Calculated properties

According to HSE06@PBE, CdTe ((001) in-plane biaxial strain of +1.5%) has a calculated smallest direct gap of 1.347 eV. In experiments on unstrained CdTe (F-43m), the band gap is 1.5 eV (bulk). At the DFT-PBEsol level, tetragonal NiCaBN (P4/nmm) shows a density of 4.481 g/cm³, a mean distance to the nearest neighbour of 1.825 Å, a lattice constant a of 3.481 Å, a lattice constant c of 7.559 Å and a mean distance from the Ca site to its 13 nearest neighbours of 2.777 Å. As measured, NiCaBN (P4/nmm) has a density of 4.309 g/cm³ (tetragonal, from X-ray cell) and a = 3.534 Å (tetragonal). At the DFT-PBEsol level, hexagonal Li3P (P63/mmc) (+1% biaxial strain in the (11-20) plane) shows a hole mass (harmonic mean over directions) of 0.610 m_e, a shear modulus (Hill average) of 33.91 GPa, a Young's modulus (Hill average) of 78.56 GPa, an energy relative to the unstrained cell of 0.915 meV/atom and a mean in-plane stress, positive in tension of 0.996 GPa. At the PBEsol on HSE06 bands with spin–orbit coupling level, stishovite (SiO<sub>2</sub>) (pressurized to 4 GPa) shows an electron mobility at 300 K (mean over directions) of 368.4 cm²/(V s), an electron mobility at 300 K (in the basal plane) of 332.1 cm²/(V s) and an electron mobility at 300 K (along c) of 441.2 cm²/(V s). In the lab, SiO2 (amorphous) at ambient pressure shows an electron mobility of 20 cm²/(V s) (300 K, lattice mobility). In the lab, SiO2 (amorphous, vitreous) at ambient pressure shows an electron mobility of 20 cm²/(V s) (approximate value). At the DFT-PBEsol level, cubic BAs (F-43m) ((111) in-plane biaxial strain of +0.8%) shows a Poisson's ratio (Hill average) of 0.138, a longitudinal speed of sound in a polycrystal of 7.624 km/s, a transverse speed of sound in a polycrystal of 4.941 km/s and an elastic Debye temperature of 673.7 K. In experiments on unstrained BAs (cubic, F-43m), the Poisson's ratio is 0.22. In experiments on unstrained BAs (zincblende, F-43m), the Debye temperature is 800 K. According to DFT-PBE, 3C-SiC (F-43m) (at 15 GPa) has a calculated smallest direct gap of 4.597 eV. When SiC (cubic, F-43m) at ambient pressure is measured, the smallest direct gap is 6.0 eV (300 K). At the DFT-PBEsol level, trigonal TiZr<sub>2</sub>C<sub>3</sub> (P-3m1) shows a formation energy of -0.88 eV/atom. At the DFT-PBE level, fcc Pb (pressurized to 2 GPa) shows a density of states within about 0.2 eV of the Fermi level of 0.500 states/eV per atom and a mean Fermi velocity of 14.11 10⁵ m/s.